First-principles data

orthorhombic Pb2HfTiO6 in Pmm2, neutral Ti-on-Pb antisite defect (Ti(Pb)), periodic cell with 30 atoms by DFT-PBEsol -> M_tot per cell 2 Bohr magnetons
monoclinic Pd2Ni3 in C2/m by PET-OMat-S (machine-learned potential) (remark: without LO-TO splitting) -> highest-frequency Γ mode without LO–TO splitting 248 cm^-1
SnSiO4 in Cmmm, (010) surface, 12.8 Å film by PW91 -> calculated band gap 1.61 eV
zinc(II) oxide, film, in (10-10) orientation,, thickness ≈ 11 Å, Mn substituted for the outermost Zn by DFT-PBE -> average nearest-neighbor distance 1.965 Å, distance between the outermost atomic planes 9.551 Å, dNN between a substituted site and the rest of the film 1.893 Å
monoclinic SnGeSi4N8 in Pm, neutral vacancy on the Si sublattice (V(Si)) (site 4 of 4), periodic cell with 28 atoms by DFT-PBE (remark: doubtful) -> largest single-site spin moment (m_max) 0.678 Bohr magnetons
trigonal Sn2Si3Ge3C2 in P3m1 by DFT-PBE -> E_form 0.45 eV per atom
InGaAl5As7 in P1, neutral As vacancy (site 7 of 7), 28-atom cell by DFT-PBEsol (remark: doubtful) -> M_tot per cell 0.447 Bohr magnetons, largest single-site spin moment (m_max) 0.171 Bohr magnetons
Sn2GeC3N8 in Pm by PET-OMat-S+D3(BJ) (machine-learned potential) -> maximum zone-centre vibrational frequency of the computational cell 1245 cm^-1